[PET-OMat-S (machine-learned potential)] HfZr2Ti2N5 (Immm), +1% biaxial strain in the (001) plane: cell volume per atom = 11.3 Å³ per atom
[HSE06@PBE] SiC2 (P-3m1): theoretical bandgap energy = 0.92 eV
[DFT-LDA] hexagonal MoSeTe (P-6m2, #187) (remark: doubtful): hole conductivity effective mass (directional harmonic mean) = 0.949 m_0
[PW91] Ca2Mg4AsBi3 (Cm): theoretical E_g (direct) = 0.471 eV
[GGA-PBE] monoclinic I2LiN2Sc (P21/c, #14): formation energy from the elements = -0.93 eV per atom
[GGA-PBEsol] rhombohedral Ca2LaO6Ru (R-3, #148), on the lattice of Ba2LaRuO6: shear modulus (VRH average) = 48.94 GPa, VRH Young's modulus = 119.4 GPa, elastic stiffness constant C11 = 142.8 GPa, elastic stiffness constant C12 = 47.40 GPa, elastic stiffness constant C13 = 27.18 GPa, elastic stiffness constant C33 = 150.6 GPa
[GGA-PBEsol] cubic Li2NbO6Ta (Fm-3m, #225), at 7.5 GPa: theoretical bandgap energy = 2.02 eV
[GW (G₀W₀@LDA)] trigonal Al3As2P (P3m1, #156), at 1 GPa: theoretical E_g (direct) = 2.655 eV